Computed values

At the r2SCAN on r2SCAN+rVV10 geometries level, a free-standing (001) film of 6 cation layers cut from polar orthorhombic (Pca21) ZrO2 (polar axis c, 1×2 cell, with 2 × (OH⁻ added on the positive face and H⁺ added on the negative face), doped with 1 Ce for Zr per 53 Å² cell, dopants in the outermost cation layer at the polarization's positive face) (remark: not checked against measurements) shows a solution energy (taking up fluorite CeO2 and giving off monoclinic ZrO2) of -0.207 eV per Ce.